{"formula": "amorphous oxide with a metal composition of In:Ga:Zn = 1:3:2", "case": "O atom (bonded to 1 In, 1 Ga and 2 Zn; 2.70 Å from the defect) at interstitial H (charge -1; as H on metal; nearest metals Zn at 1.9 Å, In at 1.9 Å, Ga at 2.6 Å, In at 2.8 Å and Zn at 2.8 Å)", "xc": "HSE06 on r²SCAN geometries", "remark": "such values missed their lab check; a learned potential made the glass; usually not the lowest form at this charge; includes a lasting rearrangement of the glass", "quadrupole coupling C_Q of ¹⁷O [MHz]": 1.30}
{"formula": "low-density a-InGaZnO4 model with ρ = 5.53 g·cm⁻³", "case": "O atom (bonded to 3 In; 3.24 Å from the defect) at an O vacancy holding one H (charge -1; as H on metal; the missing O was bonded to 1 In and 2 Zn; nearest metals Zn at 1.2 Å, In at 1.9 Å, Zn at 2.1 Å, Ga at 3.1 Å and Zn at 3.7 Å)", "xc": "LAK on r²SCAN geometries", "remark": "such values missed their lab check; a learned potential made the glass; metals trap two of the electrons, and in HSE06 such forms are almost never as stable as charge +1; includes a lasting rearrangement of the glass", "quadrupole coupling C_Q of ¹⁷O [MHz]": 2.37}
{"formula": "amorphous In-Ga oxide (In:Ga = 1:1)", "case": "O atom (bonded to 3 Ga; 3.75 Å from the defect) at interstitial H (charge -1; as a hydroxyl; nearest metals Ga at 2.4 Å, Ga at 2.5 Å, Ga at 2.5 Å, Ga at 2.8 Å and In at 2.9 Å)", "xc": "LAK on r²SCAN geometries", "remark": "such values missed their lab check; a learned potential made the glass; it may ionize in a larger cell; metals trap two of the electrons, and in HSE06 such forms are almost never as stable as charge +1; includes a lasting rearrangement of the glass", "quadrupole coupling C_Q of ¹⁷O [MHz]": 4.31}
{"formula": "amorphous oxide with a metal composition of In:Ga:Zn = 2:3:1", "case": "O atom (bonded to 3 Ga; 3.73 Å from the defect) at an O vacancy (charge +2; the missing O was bonded to 1 In and 2 Ga; nearest metals Ga at 2.2 Å, In at 2.3 Å, Ga at 2.4 Å, Ga at 3.4 Å and Zn at 3.5 Å)", "xc": "r2SCAN meta-GGA", "remark": "such values missed their lab check; a learned potential made the glass", "quadrupole coupling C_Q of ¹⁷O [MHz]": 4.89, "field-gradient asymmetry η": 0.33}